{"compound": "MoCoP2", "space_group": "P-3m1", "method": "MACE-MPA-0 (machine-learned potential)", "elastic stiffness constant C44 [GPa]": 155.2, "Poisson's ratio (Hill)": 0.307, "polycrystalline longitudinal sound velocity [km/s]": 7.226, "v_t (polycrystal) [km/s]": 3.811, "Debye temperature (elastic) [K]": 540.6}
{"compound": "Ca2TiRuO6", "space_group": "#25", "method": "GGA-PBEsol", "remark": "doubtful", "spin polarisation of the electronic states near the Fermi level [%]": 22.84, "largest on-site spin moment [μ_B]": 0.441}
{"compound": "PtCo2Al6", "space_group": "#71", "method": "GGA-PBE", "E_f [eV atom⁻¹]": -0.49}
{"compound": "SrCaZrTiO6", "space_group": "#112", "system": "uniaxial strain ε = +2% along [001]", "method": "PET-OMAD-S (machine-learned potential)", "E_strained − E_unstrained [meV atom⁻¹]": 4.265, "σ_uniaxial (tensile > 0) [GPa]": 5.410}